Simulation summary

Calculations on a surface Ga atom (bonded to 4 O, and to N of the adsorbate; 0.6 Å below the adsorbate-free surface's top heavy atom) beside intact adsorbed Ta(NMe2)5 on a-InGaZnO4 functionalized with OH at 6.9 groups/nm² (at a coverage of 0.86/nm²) with PBEsol ΔSCF on r²SCAN+rVV10 geometries (remark: its lab check passed, but had no case like this; one small patch, and a learned potential made the glass; the surface is metastable, as it has a lower form; its calibration, in a metal, may not carry over; at best metastable, as a reacted form is lower) yield a Ga 2p3/2 core ionization energy (relative to the vacuum level of the surface with no adsorbate, calibrated using one experimental peak) of 1121.61 eV.